{"compound": "BaAg2SiSe4", "space_group": "I-42m", "method": "r2SCAN+rVV10", "net moment [μB per atom]": 0.00}
{"compound": "Cd₃Te₂Se", "space_group": "Imm2, no. 44", "method": "r2SCAN+rVV10", "energy of formation [eV per atom]": -0.58}
{"compound": "FeZn7", "space_group": "Fm-3m", "system": "(211) surface", "method": "r²SCAN", "work function [eV]": 4.28}
{"compound": "Tb₆As₅", "space_group": "C2/m, no. 12", "method": "r²SCAN", "shear modulus [GPa]": 49, "Young's modulus [GPa]": 119}
{"compound": "scheelite-type praseodymium(III) arsenate", "method": "r²SCAN", "density [g/cm³]": 5.97, "energy above competing phases [meV/atom]": -231}
{"compound": "RbTl(SO₄)₂", "space_group": "R32, no. 155", "method": "HSE06", "computed band gap [eV]": 3.93}
{"compound": "Ta4W", "space_group": "I4/m", "method": "r2SCAN+rVV10", "computed band gap [eV]": 0.00}
{"compound": "Zr₂CN", "space_group": "R3̄m, no. 166", "method": "r2SCAN, from the optical spectrum", "plasma energy of the free electrons [eV]": 6.58}